Calculated properties

MgHgTe2 [C2/c] by r2SCAN+rVV10 => mean Bader basin volume (Mg) 7.8 Å³, mean Bader basin volume (Hg) 28.7 Å³, mean Bader basin volume (Te) 44.8 Å³
Cu2AsO5 [Cmcm] by DFT (r2SCAN) => mean Bader basin volume (Cu) 8.6 Å³, mean Bader basin volume (As) 6.3 Å³, mean Bader basin volume (O) 12.4 Å³
WPdAu [P4/nmm] by DFT (r2SCAN) => mean Bader basin volume (W) 15.2 Å³, mean Bader basin volume (Pd) 15.3 Å³, mean Bader basin volume (Au) 17.6 Å³
Mg2Ni3P [P63/mmc] by DFT (r2SCAN) => mean Bader basin volume (Mg) 5.4 Å³, mean Bader basin volume (Ni) 15.8 Å³, mean Bader basin volume (P) 17.5 Å³
SrCaPdAl [R3m] by r2SCAN+rVV10 => mean Bader basin volume (Sr) 30.8 Å³, mean Bader basin volume (Ca) 31.0 Å³, mean Bader basin volume (Pd) 41.8 Å³, mean Bader basin volume (Al) 22.8 Å³
La2Pt4InGa3 [P-4m2] by DFT (r2SCAN) => mean Bader basin volume (La) 21.4 Å³, mean Bader basin volume (Pt) 24.6 Å³, mean Bader basin volume (In) 18.2 Å³, mean Bader basin volume (Ga) 14.4 Å³
CuGe12Si16P3 [P1] by DFT (r2SCAN) => mean Bader basin volume (Cu) 15.7 Å³, mean Bader basin volume (Ge) 22.3 Å³, mean Bader basin volume (Si) 19.2 Å³, mean Bader basin volume (P) 23.6 Å³
Ca2CeThN4 [P2/m] by DFT (r2SCAN) => mean Bader basin volume (Ca) 12.8 Å³, mean Bader basin volume (Ce) 16.9 Å³, mean Bader basin volume (Th) 18.8 Å³, mean Bader basin volume (N) 17.2 Å³
La2CuInS5 [Cmc21] by DFT (r2SCAN) => mean Bader basin volume (La) 20.4 Å³, mean Bader basin volume (Cu) 13.1 Å³, mean Bader basin volume (In) 15.6 Å³, mean Bader basin volume (S) 24.8 Å³
BaSrIrO4 [I4mm] by DFT (r2SCAN) => mean Bader basin volume (Ba) 22.1 Å³, mean Bader basin volume (Sr) 16.7 Å³, mean Bader basin volume (Ir) 11.7 Å³, mean Bader basin volume (O) 12.9 Å³
Mg16CrAl12 [R3m] by DFT (r2SCAN) => mean Bader basin volume (Mg) 8.0 Å³, mean Bader basin volume (Cr) 21.8 Å³, mean Bader basin volume (Al) 34.5 Å³
Ba2Au6AlBi [R-3m] by DFT (r2SCAN) => mean Bader basin volume (Ba) 28.5 Å³, mean Bader basin volume (Au) 27.4 Å³, mean Bader basin volume (Al) 5.9 Å³, mean Bader basin volume (Bi) 31.2 Å³
Sr3SeO6 [R-3] by DFT (r2SCAN) => mean Bader basin volume (Sr) 16.4 Å³, mean Bader basin volume (Se) 6.2 Å³, mean Bader basin volume (O) 13.8 Å³
Sr4Au2In5 [P2/m] by DFT (r2SCAN) => mean Bader basin volume (Sr) 20.4 Å³, mean Bader basin volume (Au) 31.5 Å³, mean Bader basin volume (In) 36.3 Å³
IrTe8I5 [P-1] by r2SCAN+rVV10 => mean Bader basin volume (Ir) 20.3 Å³, mean Bader basin volume (Te) 30.5 Å³, mean Bader basin volume (I) 45.8 Å³
TlCoUS3 [Cmcm] by DFT (r2SCAN) => mean Bader basin volume (Tl) 30.1 Å³, mean Bader basin volume (Co) 12.9 Å³, mean Bader basin volume (U) 19.3 Å³, mean Bader basin volume (S) 27.1 Å³
La2Ir4GaGe3 [P-4m2] by DFT (r2SCAN) => mean Bader basin volume (La) 20.1 Å³, mean Bader basin volume (Ir) 22.3 Å³, mean Bader basin volume (Ga) 13.2 Å³, mean Bader basin volume (Ge) 14.7 Å³
PdZn15 [P-6m2] by DFT (r2SCAN) => mean Bader basin volume (Pd) 17.7 Å³, mean Bader basin volume (Zn) 13.7 Å³
C15H14BrNO [P1] by r2SCAN+rVV10 => mean Bader basin volume (C) 10.2 Å³, mean Bader basin volume (H) 6.4 Å³, mean Bader basin volume (O) 14.1 Å³, mean Bader basin volume (N) 16.8 Å³, mean Bader basin volume (Br) 37.7 Å³
CaAg4Al8Si [P4mm] by DFT (r2SCAN) => mean Bader basin volume (Ca) 14.5 Å³, mean Bader basin volume (Ag) 32.4 Å³, mean Bader basin volume (Al) 11.0 Å³, mean Bader basin volume (Si) 31.6 Å³
C6H6BrCuNO4 [P2_1/c] by r2SCAN+rVV10 => mean Bader basin volume (N) 9.3 Å³, mean Bader basin volume (H) 4.7 Å³, mean Bader basin volume (Cu) 9.9 Å³, mean Bader basin volume (C) 9.5 Å³, mean Bader basin volume (O) 15.0 Å³, mean Bader basin volume (Br) 38.5 Å³
ScOs2 [P63/mmc] by DFT (r2SCAN) => mean Bader basin volume (Sc) 10.3 Å³, mean Bader basin volume (Os) 19.6 Å³
RePCl9 [P-1] by r2SCAN+rVV10 => mean Bader basin volume (Re) 13.4 Å³, mean Bader basin volume (P) 5.8 Å³, mean Bader basin volume (Cl) 28.1 Å³
Au2SiTe3 [Cc] by r2SCAN+rVV10 => mean Bader basin volume (Au) 25.4 Å³, mean Bader basin volume (Si) 16.4 Å³, mean Bader basin volume (Te) 33.3 Å³